Task: estimate the HSE06 result for a Ta-on-U substitution in Ba3UAgS6 (R-3c) (sublattice concentration 1/4).
Answer: substitution energy E_sub 2.60 eV

Task: estimate the PBEsol+DMFT result for TaMoN2 (P-6m2).
Answer: calculated energy gap 0.00 eV

Q: What does PBEsol+SOC give for a thin (0001)-oriented layer of Rh2Ni3 (film thickness ~10 Å, {111}-oriented with respect to the parent cubic axes, Cu in place of the outermost Ni)?
A: The net magnetization is 0.30 μ_B/atom.

Q: What does rev-vdW-DF2 give for neutral Pd on the P site (4-fold site) in Ca2Pt2Pd2P3 (I-4m2) (supercell of 36 atoms)?
A: The DOS within ~0.4 eV of EF is 0.400 states/eV per atom.

Task: estimate the PBEsol result for Al2VO5 (Cmcm).
Answer: softest optical mode frequency at q = 0 (negative if unstable) 162.6 cm-1

Q: What does r2SCAN+D3(BJ) give for VPt3Se5Te3 (P3m1)?
A: The a is 3.814 Å and the lattice parameter c is 21.21 Å.

Q: What does AM05 give for Li3Zn5Ag6 (Amm2) (remark: doubtful: it includes the strain energy of another functional's geometry)?
A: The mixing enthalpy with respect to I4/mmm Li4Ag3 and I4/mmm Zn4Ag3 is -43.33 meV per atom.

Task: estimate the PBEsol result for the (001) surface of TiSiO4 (P21/c) (9.5 Å film).
Answer: ionization potential 6.41 eV

Q: What does v2-sregTM give for neutral Ag on the Zn site (next to 2 Ag, 1 La and 11 Zn) in LaAg2Zn10 (P-1) (supercell of 26 atoms)?
A: The DOS within ~0.4 eV of EF is 0.390 states/eV per atom.

Q: What does PBEsol+U give for the (001) surface of LaCrS3 (Pnma) (d_slab = 19.4 Å)?
A: The largest local spin magnetic moment μ_spin is 3.289 Bohr magnetons.

Q: What does HSE12s give for the (100) surface of Ag2AlBO4 (I-4) (7.2 Å film)?
A: The calculated energy gap is 2.55 eV.

Task: estimate the PBEsol result for neutral Se on the Cl site in Ni3Se4O10Cl2 (C2/m) (38-atom simulation cell, with respect to the elemental phases) (remark: not the ground state).
Answer: formation enthalpy 1.65 eV

Q: What does PET-OMat-S (machine-learned potential) give for Ca3Ag2 (P4/mbm)?
A: The GH is 13.50 GPa, the Young's modulus (Voigt–Reuss–Hill average) is 35.07 GPa, the stiffness matrix element C11 is 45.82 GPa, the stiffness matrix element C12 is 20.36 GPa, the stiffness matrix element C13 is 23.98 GPa and the stiffness matrix element C33 is 35.18 GPa.

Task: estimate the r2SCAN result for a Ca-on-Mg substitution in SrMgCu2Ga2 (C2/m) (sublattice concentration 1/4).
Answer: a 7.506 Å, unit-cell parameter b 4.335 Å, lattice parameter c 7.388 Å, mean dopant–neighbour distance over the 12 closest atoms 2.902 Å and relative change in volume per atom 2.683 %

Task: estimate the r2SCAN+rVV10 result for YFeF6 (Fm-3m).
Answer: largest local spin magnetic moment μ_spin 4.205 Bohr magnetons

Task: estimate the HSE06 result for TlSbTeO6 (P312).
Answer: calculated energy gap 3.30 eV

Q: What does PBEsol give for a Na-on-Pt substitution in PtCu3 (Pm-3m) (doped with 12.5% sodium)?
A: The DOS within ~0.4 eV of EF is 0.404 states/eV per atom.

Q: What does PBEsol give for the (001) surface of MnGaSn (I4/mmm) (d_slab = 12.2 Å)?
A: The DOS within ~0.2 eV of EF is 0.731 states/eV per atom, the spin polarization P close to the Fermi level is 23.02 % and the largest local spin magnetic moment μ_spin is 2.309 Bohr magnetons.

Q: What does HSE06 give for Ca2PdCuAl4 (Amm2) (remark: doubtful: it includes the strain energy of another functional's geometry)?
A: The formation enthalpy is -0.54 eV atom⁻¹.

Task: estimate the r2SCAN+D3(BJ) result for a neutral vacancy on the Sn sublattice (site 1 of 3) in CdSnO2 (P1) (supercell of 24 atoms) (remark: doubtful).
Answer: total spin moment per cell 0.149 Bohr magnetons and largest local spin magnetic moment μ_spin 0.065 Bohr magnetons

Q: What does r2SCAN give for the (100) surface of Zr2TiGa2 (P4/mbm) (d_slab = 3.5 Å)?
A: The net magnetization is 0.69 μ_B/atom.

Task: estimate the LDA result for a neutral vacancy on the In sublattice (site 2 of 3) in ordered Sc0.2In0.6Ga0.2N (R3m) (30-atom simulation cell, with respect to the elemental phases) (remark: doubtful: it includes the strain energy of another functional's geometry).
Answer: formation enthalpy 6.78 eV

Task: estimate the HSE06 result for Ag3SiF7 (Cm) (remark: doubtful).
Answer: calculated widest DOS gap near the Fermi level EF 2.861 eV

Q: What does r2SCAN give for an Au-on-Ag substitution (10-fold site) in CaAg6Ga4 (P-6m2) (sublattice concentration 1/18)?
A: The DOS within ~0.4 eV of EF is 0.340 states/eV per atom.

Q: What does LDA give for the (100) surface of BaCuSn (P4/nmm) (d_slab = 11.7 Å) (remark: doubtful: it includes the strain energy of another functional's geometry)?
A: The surface energy is 0.86 J m-2.

Q: What does OFR2 give for MgNi2P2 (I4/mmm) (remark: doubtful: it includes the strain energy of another functional's geometry)?
A: The formation enthalpy is -0.56 eV atom⁻¹.

Task: estimate the PBEsol result for a neutral vacancy on the F sublattice (site 2 of 3) in ZnVF5 (C2/c) (supercell of 28 atoms).
Answer: total spin moment per cell 9 Bohr magnetons and largest local spin magnetic moment μ_spin 1.901 Bohr magnetons

Q: What does vdW-DF-cx give for a Zr-on-Bi substitution (site 1 of 2) in rhombohedral barium bismuthate (sublattice concentration 1/8) (remark: doubtful: it includes the strain energy of another functional's geometry)?
A: The substitution energy E_sub is -7.21 eV.

Task: estimate the r2SCAN result for ZrSe (P63/mmc).
Answer: mean atomic volume 20.0 A^3/atom

Task: estimate the PBEsol result for the (101) surface of Ca3Ag2Zn (P4/mmm) (3.4 Å film).
Answer: work function φ 3.04 eV

Task: estimate the HSE06 result for a Ti-on-Sn substitution in Sr2SnO4 (strontium orthostannate) (P42/ncm) (sublattice concentration 1/4).
Answer: substitution energy E_sub -4.91 eV

Task: estimate the optPBE-vdW result for a neutral native Pt interstitial in MgSc2Pt2 (P4/mbm) (supercell of 30 atoms).
Answer: DOS within ~0.4 eV of EF 0.658 states/eV per atom